DFT results

PBEsol predicts that Al3NPSb (P3m1) has an energy of formation of -0.28 eV per atom.
PBEsol predicts that SiC3 (P-4m2) has an energy of formation of 0.42 eV per atom.
PBEsol gives L21 SnCuNi2 an energy of formation of -0.18 eV per atom.
MACE-MPA-0 (machine-learned potential) gives CaSnSe2 (R-3m) an energy of formation of -1.19 eV per atom.
LDA gives BiTlCs2Cl6 (Fm-3m, No. 225) (remark: doubtful: it includes the strain energy of another functional's geometry) an energy of formation of -1.54 eV per atom.
PBEsol gives Bi2NbTe3 (P-3m1) an energy of formation of 0.18 eV per atom.
PBE predicts that AlFePr3Ho (F-43m, No. 216) has an energy of formation of -0.09 eV per atom.
PBE predicts that TiTaN2 (P4/mmm) (remark: doubtful: it includes the strain energy of another functional's geometry) has an energy of formation of -1.30 eV per atom.
MACE-MPA-0+D3(BJ) (machine-learned potential) gives Ga2In2SSe3 (P3m1, No. 156) an energy of formation of -0.55 eV per atom.
RPBE gives FeYSi (P4/nmm, No. 129) (remark: doubtful: it includes the strain energy of another functional's geometry) an energy of formation of -0.54 eV per atom.
r²SCAN gives Ta3ZrSi8 (Cm, No. 8) (remark: doubtful: it includes the strain energy of another functional's geometry) an energy of formation of -0.34 eV per atom.
LDA gives HfTiC2 (P4/mmm) an energy of formation of -0.96 eV per atom.